gallium monoarsenide (GaAs) (space group F-43m), Ge substituting for As at the Ga core of the Lomer edge dislocation, Burgers vector 1/2⟨110⟩, line along ⟨110⟩, glide plane (001), core structure: 5/7 ring, one defect per 16.0 Å of line
functional: HSE06 on r2SCAN geometries
remark: the same calculation in r2SCAN missed its lab check in Si; may be much too strong, as the cell's other dislocations add to the shear; includes the potential of a charged line, which depends on the cell; the crystal between the cell's cores is strongly sheared
defect–dislocation binding energy at E_F = E_V + 0.28 eV, positive for attraction: 0.31 eV
defect–dislocation binding energy at E_F = E_V + 0.69 eV, positive for attraction: 0.31 eV

elemental silicon (Si) (space group Fd-3m), interstitial tungsten atom at a 90° Shockley partial dislocation, Burgers vector 1/6⟨112⟩, line along ⟨110⟩, glide plane (111), core structure: glide set, with the single-period reconstruction, one defect per 15.4 Å of line
functional: r2SCAN
remark: this method missed its lab check
defect–dislocation binding energy at E_F = E_V + 0.08 eV, positive for attraction: 0.75 eV
defect–dislocation binding energy at E_F = E_V + 0.59 eV, positive for attraction: 0.78 eV

carborundum (SiC) (space group P63mc), F substituting for C at an a-type threading edge dislocation (TED), 4H form, slip vector 1/3⟨11-20⟩ on (1-100), line sense along [0001], best core structure found by energy, defect repeat distance along the line 10.1 Å
functional: dielectric-dependent r2SCAN hybrid on r2SCAN geometries
remark: the same calculation in r2SCAN missed its lab check in Si; may not be converged with the cell's size; a better reconstructed core would probably bind less
binding energy to the dislocation (positive = attractive) for a mid-gap Fermi level, charge state 0 at the core and +1 in the bulk: 5.55 eV

indium monophosphide (InP) (space group F-43m), Te substituting for P at the P core of a 90° Shockley partial, Burgers vector 1/6⟨112⟩, line along ⟨110⟩, glide plane (111), core structure: glide set, with the double-period reconstruction, one defect per 16.7 Å of line
functional: r2SCAN
remark: this method missed its lab check in Si; only the best place tried, as it's hardly bound or is repelled; includes the potential of a charged line, which depends on the cell
defect–dislocation binding energy for q = +1, positive for attraction: -0.01 eV